Compound  Symmetry  Case  Functional  Remark  Highest Γ-point phonon frequency [1/cm]
Sc2WMo  P4mm  -  MACE-MPA-0 (machine-learned potential)  without LO-TO splitting  215
rhombohedral arsenic(III) chloride (AsCl3)  R-3, #148  under 8 GPa pressure  r2SCAN+D3(BJ)  without LO-TO splitting  383
ZrPdAl  Imma  -  PET-MAD-S 1.6 (machine-learned potential)  without LO-TO splitting  413
Ga4AlInN6  Cmmm  +1.6% uniaxial strain along [001]  HSE06  without LO-TO splitting  712
TlVN2  Fd-3m  -  SG4  without LO-TO splitting  1089
rhombohedral ZrSi6CGe6  R3m, #160  -  MACE-MPA-0 (machine-learned potential)  without LO-TO splitting  502
tetragonal AuCuSb2O2Se2  P-4m2, #115  -  MACE-MPA-0 (machine-learned potential)  without LO-TO splitting  339
monoclinic Hf4Mn2Fe3Co3  C2/m, #12  -  PBEsol  without LO-TO splitting  336